Computed values

Si: the Si(001) surface with 1 As, 1 P, 1 Si and 2 H added, structure b2ad48 / PBEsol / energy relative to the initial configuration -0.84 eV